Crystal & Space group & Functional & Mean distance between the strontium site and the 18 closest atoms [Å] \\
\hline
monoclinic Al₂Mg₂Sr & Cm, #8 & DFT (PBE) & 3.765 \\